optB88-vdW predicts that the (110) facet of Be₂MnCo (Fm3̄m) (7.4 Å thick) has a net magnetic moment μ of 0.8 μ_B/atom.
PBEsol predicts that the (001) surface of Cr3S4-type FeTi2S4 (C2/m) (5.3 Å film) has a net magnetic moment μ of 0.4 μ_B/atom.
PBEsol gives the (111) facet of Co₃Au (Pm3̄m) (8.4 Å thick) a net magnetic moment μ of 1.3 μ_B/atom.
r²SCAN gives FeCu₅PtNi (Amm2) a net magnetic moment μ of 0.5 μ_B/atom.